DFT results

When orthorhombic In₂Au₄SbBi (space group Cccm) is calculated with r2SCAN meta-GGA (remark: doubtful: it includes the strain energy of another functional's geometry), the energy per atom referenced to the Fmmm atomic arrangement is 11.25 meV/atom.
We ran optB86b-vdW on orthorhombic Nb₂Ni (space group Fmmm) (Fmm2 order) (remark: doubtful: it includes the strain energy of another functional's geometry) and found that its energy per atom referenced to the Fmmm atomic arrangement is -0.011 meV/atom.
When Li3NpS4 (space group C2/c) is calculated with HSE06 hybrid DFT (remark: doubtful: it includes the strain energy of another functional's geometry), the energy per atom referenced to the Fmmm atomic arrangement is -1.216 meV/atom.
When monoclinic Ti₃NbMn₄ (space group C2/m) is calculated with mBEEF (remark: doubtful: it includes the strain energy of another functional's geometry), the energy per atom referenced to the Fmmm atomic arrangement is 0.928 meV/atom.
When Au6ZnGa (space group Pmmm) is calculated with vdW-DF3-opt2 (remark: doubtful: it includes the strain energy of another functional's geometry), the energy per atom referenced to the Fmmm atomic arrangement is -0.033 meV/atom.
We ran HSE03+SOC on orthorhombic Ru₂In₃Pb (space group Pmmm) (remark: doubtful: it includes the strain energy of another functional's geometry) and found that its energy per atom referenced to the Fmmm atomic arrangement is 4.996 meV/atom.
We ran r2SCAN meta-GGA on Cs2Ca2H2Cl3F (space group Cmcm) and found that its energy per atom referenced to the Fmmm atomic arrangement is -1.942 meV/atom.
We ran DFT (PBEsol) on K2TeI2Br2 (space group Amm2) and found that its energy per atom referenced to the Fmmm atomic arrangement is 14.34 meV/atom.